DFT-HSE06 gives hafnium in an interstitial position (Hfᵢ) in diamond cubic Si (Fd3̄m) (charge 0, spin 1, about C3v symmetry, nucleus: Si with 4 Si at 2.32 to 2.49 Å and 1 Hf at 2.47 Å, 2.47 Å from the atom with the most spin) (remark: the ground state is unsure; sensitive to the k-mesh; the isotropic part lacks core polarization) an isotropic ²⁹Si hyperfine coupling a of 7.49 MHz and an axial ²⁹Si hyperfine coupling b (A∥ = a + 2b) of -0.40 MHz. DFT-HSE06 gives O on C's site next to P on Si's site in 4H-SiC (P63mc) (4H polytype, charge +2, spin 1/2, on the hexagonal site of C and the quasi-cubic site of Si, about Cs symmetry, nucleus: Si with 4 C at 1.86 to 1.91 Å, 2.9 Å from the atom with the most spin, mean of 2 alike) (remark: the isotropic part lacks core polarization) an isotropic ²⁹Si hyperfine coupling a of -39.1 MHz and an axial ²⁹Si hyperfine coupling b (A∥ = a + 2b) of -4.19 MHz. PBEsol on HSE06 geometries predicts that iron incorporated on the silicon sublattice (Fe_Si) in beta-Si₃N₄ (charge -2, spin 2, about Cs symmetry, nucleus: Si with 4 N at 1.66 to 1.76 Å, 3.14 Å from the atom with the most spin, mean of 2 alike) (remark: the isotropic part lacks core polarization) has an isotropic ²⁹Si hyperfine coupling a of -4.74 MHz and an axial ²⁹Si hyperfine coupling b (A∥ = a + 2b) of -0.46 MHz. PBEsol on HSE06 geometries gives a pair made of germanium incorporated on the silicon sublattice and germanium incorporated on the silicon sublattice (Ge_Si–Ge_Si) in alpha-quartz SiO₂ (P3₂21) (charge -1, spin 1/2, about C1 symmetry, nucleus: Si with 4 O at 1.58 to 1.63 Å, 3.2 Å from the atom with the most spin) (remark: this charge is never the stable one; the isotropic part lacks core polarization) an isotropic ²⁹Si hyperfine coupling a of -25.0 MHz and an axial ²⁹Si hyperfine coupling b (A∥ = a + 2b) of -1.06 MHz. r2SCAN on HSE06 geometries predicts that a silicon vacancy (V_Si) in sinoite (Si₂N₂O) (charge +1, spin 1/2, about C1 symmetry, nucleus: Si with 1 O at 1.62 Å and 3 N at 1.71 to 1.74 Å, 3.49 Å from the atom with the most spin) (remark: the state is in doubt; the isotropic part lacks core polarization) has an isotropic ²⁹Si hyperfine coupling a of 9.39 MHz and an axial ²⁹Si hyperfine coupling b (A∥ = a + 2b) of -0.33 MHz.